First-principles data

Within HISS+SOC, CaAg₂GeS₄ (space group I222) is found to have a calculated E_gap of 1.77 eV.
Within r2SCAN+D3(BJ)+SOC, MoGaSb (space group I4mm) is found to have an electronic density of states near the Fermi level (within about 0.2 eV) of 0.121 states/eV per atom.
Mg₃HgSSe₃ (space group Amm2) was studied in SG4 (remark: doubtful), where its total (electronic + ionic) dielectric constant equals 9.8.
Within TM, LaAuSi (space group P6₃/mmc) is found to have a calculated E_gap of 0.00 eV.
Within HISS+SOC, Ru₅Cu (space group P6̄m2) is found to have an electronic density of states near the Fermi level (within about 0.2 eV) of 0.663 states/eV per atom.
W₃Al₅ (space group Pmmm) (lattice parameters set to Nb₃Al₅ values) was studied in HSE03, where its electronic density of states near the Fermi level (within about 0.2 eV) equals 0.578 states/eV per atom.
Within MACE-MPA-0 (machine-learned potential), Bi₂Sb₄As₃Se₃ (space group P1̄) is found to have an atomic volume of 27.3 A^3/atom.
Within r²SCAN, Cs3RbS2 (space group P-4m2) (remark: without LO-TO splitting) is found to have a highest Γ-point phonon frequency of 176 cm-1.
Within MACE-MPA-0 (machine-learned potential), LaTa₂Ge₂ (space group I4/mmm) is found to have a formation energy from the elements of -0.55 eV per atom.
ZrAgCu (space group P-6m2) was studied in EAM (force field), where its atomic volume equals 17.4 A^3/atom.
Within N12, lithium aluminum iodide (space group I4̄) (remark: doubtful: it relaxed to a cell whose proportions differ from the given one's by over 8%) is found to have an atomic volume of 46.6 A^3/atom.
Within GW (G0W0@HSE06), zinc tin diarsenide (space group P4̄m2) is found to have a calculated E_gap of 0.60 eV. As measured, ZnSnAs2 (chalcopyrite, I-42d) has a band gap of 0.73 eV (300 K).
Within PBEsol, Zr2N2O (space group I4/mmm) (remark: doubtful) is found to have a hole effective mass m_h* harmonically averaged over directions of 0.743 m₀.
Within r²SCAN, SrMgAg₂Si₂ (space group P3̄m1) is found to have a product of resistivity and electron mean free path along the c direction of 19.46 10⁻¹⁶ Ω m².
MgBe₅S₂Te₄ (space group P3m1) (under uniaxial strain of +3% in the [0001] direction, other dimensions fixed) was studied in CHGNet 0.3.0+D3(BJ) (machine-learned potential), where its strain energy E_s equals 7.696 meV/atom and its uniaxial normal stress (compression negative) equals 3.674 GPa.
Within rVV10, WPtS₃Se (space group P3m1) is found to have an atomic volume of 20.0 A^3/atom.